Compound; Space group; Case; Method; Remark; Carbon-13 contact hyperfine coupling [MHz]; Dipolar part of the ¹³C hyperfine interaction, (A∥ − A_iso)/2 [MHz]; net spin within the atom's Voronoi cell [electrons]; l = 0 projected spin population in the atom's PAW sphere [electrons]; p-orbital spin population in the atom's PAW sphere [electrons]
cubic diamond (C); -; point defect Cd_C, charge 0, spin 1, about C3v symmetry, nucleus: C with 4 C at 1.48 to 1.56 Å, 1.48 Å from the atom with the most spin, mean of 3 alike; HSE06; -; -9.16; 0.64; -0.005; -0.003; -0.008
4H-CSi; P63mc; (Be_Si–Mg_Si) defect complex, 4H polytype, charge 0, spin 1, on the hexagonal site of Si and the hexagonal site of Si, about C1 symmetry, nucleus: C with 3 Si at 1.85 to 1.87 Å and 1 Mg at 2.13 Å, with the most spin, mean of 2 alike; HSE06; may be spin-contaminated; 20.0; 22.4; 0.479; 0.014; 0.260